First-principles data

## In adatom on a free-standing 1T-TiS2 monolayer containing a single top-layer S vacancy
HSE06+rVV10 on r2SCAN+rVV10 geometries results
remark: not checked against measurements; a trap on the path costs more to leave
through-sheet diffusion barrier from above, starting at the landing site: 2.63 eV
out-of-plane diffusion barrier across the sheet from the bottom side, from the landing site: 2.90 eV

## one Sn atom on free-standing graphene with a Stone-Wales defect
rev-vdW-DF2 on r2SCAN+rVV10 geometries results
remark: not checked against measurements
penetration barrier through the sheet from the landing site: 6.50 eV